DFT results

crystal, space group, theory, remark, formation energy referenced to the Pnnm phases of AgCNS and AuCNS [meV/atom]
AgAu3C4N4S4, Pm, DFT (LDA), doubtful: it includes the strain energy of another functional's geometry, 4.025